- Al₂AuMg₄Pd₃ (space group C2): optB86b-vdW average DOS within approximately ±0.4 eV of the Fermi level 0.361 states/eV per atom
- TaCu2 (space group I4/mmm): rev-vdW-DF2 average DOS within approximately ±0.4 eV of the Fermi level 0.740 states/eV per atom
- SnGe4Pb7 (space group P3m1): r²SCAN average DOS within approximately ±0.4 eV of the Fermi level 0.519 states/eV per atom
- L12 Fe₃Ga: PBEsol average DOS within approximately ±0.4 eV of the Fermi level 0.686 states/eV per atom, spin polarisation near the Fermi level -12.67 %, max. atomic spin moment m_s 2.339 μB; vs experiment: Fe3Ga (Fm-3m): ordered moment 1.5 μB (for Fe, 298 K, site A)